Formula	Symmetry	Method	Remark	E_f [eV/atom]
ordered AlP0.875Sb0.125	Cm	rSCAN	doubtful: it includes the strain energy of another functional's geometry	-0.7